Computed values

| compound | space group | case | method | remark | result |
|---|---|---|---|---|---|
| MgZnS₂ (magnesium zinc sulfide) | R3m, No. 160 | - | DFT (r2SCAN) | - | largest Pockels coefficient 1.36 pm/V; largest n3r 13.4 pm/V; largest n3r over the permittivity along the field 1.77 pm/V |
| CdAl₄P₄Se | R3m, No. 160 | n-type conduction | HSE06 with spin–orbit coupling | - | Seebeck coefficient at 600 K (doping 1e+18 per cm³) -563 μV/K; Seebeck coefficient at 600 K (doping 1e+19 per cm³) -366 μV/K; Seebeck coefficient at 600 K (doping 1e+20 per cm³) -179 μV/K; Seebeck coefficient at 600 K (doping 1e+21 per cm³) -45 μV/K |
| SrMgSi (strontium magnesium silicide) | Pnma, No. 62 | at 300 kelvin | DFT (r2SCAN) | - | lattice thermal conductivity (a) 3.6 W/(m K); lattice thermal conductivity (b) 4.6 W/(m K); lattice thermal conductivity (c) 2.8 W/(m K) |
| Mn₂PtS₆ (manganese platinum sulfide) | C2/m, No. 12 | at 300 kelvin | r2SCAN+rVV10 | - | median speed (heat carriers along the worst direction) 1.5 km/s; median lifetime (heat carriers along the worst direction) 68 ps |
| Lu₃(SeO₃)₄F | P6₃, No. 173 | at 600 kelvin | DFT (r2SCAN) | - | lattice thermal conductivity within one 100 nm grain (a) 0.66 W/(m K); lattice thermal conductivity within one 100 nm grain (b) 0.66 W/(m K); lattice thermal conductivity within one 100 nm grain (c) 1.0 W/(m K) |
| TaSi2 | I4/mmm | - | DFT (r2SCAN) | - | superconducting temperature at other mu star (0.10) 0.15 K; superconducting temperature at other mu star (0.16) 0.00 K |
| La₂OTe₂ | Ibam, No. 72 | - | HSE06 with spin–orbit coupling | - | undoped Seebeck coefficient (a, 300 K) 217 μV/K; undoped Seebeck coefficient (a, 600 K) 81 μV/K; undoped Seebeck coefficient (a, 900 K) 42 μV/K; undoped Seebeck coefficient (b, 300 K) -541 μV/K; undoped Seebeck coefficient (b, 600 K) -329 μV/K; undoped Seebeck coefficient (b, 900 K) -254 μV/K |
| MgHfF₆ (magnesium hafnium fluoride) | Fm3̄m, No. 225 | - | DFT (r2SCAN) | has imaginary modes | highest polar longitudinal frequency 646 cm-1 |
| Na₂AuBi intermetallic | Cmcm, No. 63 | n-type conduction | HSE06 with spin–orbit coupling | - | highest power factor over relaxation time (with a coefficient of at least 100 microvolt per K, 600 K) 23 ×10¹⁰ W/(m K² s); highest power factor over relaxation time (with a coefficient of at least 100 microvolt per K, 900 K) 51 ×10¹⁰ W/(m K² s) |
| Nb2Co2GaSb | I-42d | - | r2SCAN with spin–orbit coupling | The undoped crystal's own electrons and holes change the coefficient by 10 μV/K or more up to 10¹⁹ per cm³ at 900 K, and the second set's often at heavier doping and lower temperature too. Those values hang on the gap, and on giving electrons and holes the same relaxation time. HSE06 gives these bands a gap of 1.22 eV | undoped conductivity over relaxation time (a, 600 K) 0.00076 ×10¹⁸ per Ω m s; undoped conductivity over relaxation time (a, 900 K) 0.039 ×10¹⁸ per Ω m s; undoped conductivity over relaxation time (c, 600 K) 0.00043 ×10¹⁸ per Ω m s; undoped conductivity over relaxation time (c, 900 K) 0.024 ×10¹⁸ per Ω m s |
| K3AuGe4 | Pmmn | - | r2SCAN with spin–orbit coupling | The undoped crystal's own electrons and holes change the coefficient by 10 μV/K or more up to 10¹⁸ per cm³ at 900 K, and the second set's often at heavier doping and lower temperature too. Those values hang on the gap, and on giving electrons and holes the same relaxation time. r2SCAN usually makes a gap too narrow. HSE06 gives these bands a gap of 1.13 eV | undoped conductivity over relaxation time (a, 600 K) 0.0014 ×10¹⁸ per Ω m s; undoped conductivity over relaxation time (a, 900 K) 0.037 ×10¹⁸ per Ω m s; undoped conductivity over relaxation time (b, 600 K) 0.00052 ×10¹⁸ per Ω m s; undoped conductivity over relaxation time (b, 900 K) 0.015 ×10¹⁸ per Ω m s; undoped conductivity over relaxation time (c, 600 K) 0.0053 ×10¹⁸ per Ω m s; undoped conductivity over relaxation time (c, 900 K) 0.17 ×10¹⁸ per Ω m s |
| C3H3LiMnO6 | P213 | - | r2SCAN+U+rVV10 | without LO-TO splitting | highest zone-center phonon 2924 cm⁻¹ |